DFT results

K2CoBr6 in R-3m
functional: r2SCAN+U+rVV10
unscreened plasma energy of free electrons: 1.64 eV
lowest plasmon: 1.57 eV
width of clear window above plasmon: 0.00 eV
sunlight absorbed by an opaque piece: 73 %
daylight through a 10 nm film: 90 %
mean interband ε2 from 800 to 2500 nm: 8.8